{"compound": "InP", "system": "substitutional B impurity at the In site", "method": "HSE", "distance from the B atom to its nearest neighbour, P (charge 0) [Å]": 2.10, "displacement of the B atom from the lattice site (charge 0) [Å]": 0.04}